Simulation summary

When diffusion of the pair of substitutional Cl and a vacancy on Ru sites along the Σ5 (210)[001] symmetric tilt grain boundary in CsCl-type RuAl is calculated with GGA-PBEsol (remark: not checked against measurements), the segregation energy of the defect from the RuAl lattice interior (negative = trapped at the boundary) is -1.82 eV.